Q: What does PBEsol on HSE06 geometries give for B on Si's site next to S on O's site in alpha-quartz SiO2 [P3221] (charge 0, spin 1/2, about C1 symmetry, nucleus: S with 1 Si at 2.09 Å, part of the defect and with the most spin)?
A: The ³³S quadrupolar coupling constant CQ is -39.7 MHz and the integrated spin magnetization in the atom's Voronoi volume is 0.814 electrons.

Task: estimate the PBEsol on HSE06 geometries result for the S-Ti pair (S_O–Ti_Hf) in monoclinic hafnium oxide [P21/c, No. 14] (charge -1, spin 1/2, on the O site with 3 Hf at a mean 2.08 Å, about C1 symmetry, nucleus: S with 1 Ti at 2.31 Å and 2 Hf at 2.40 to 2.49 Å, part of the defect, 2.31 Å from the atom with the most spin).
Answer: ³³S quadrupolar coupling constant CQ -4.79 MHz and integrated spin magnetization in the atom's Voronoi volume 0.018 electrons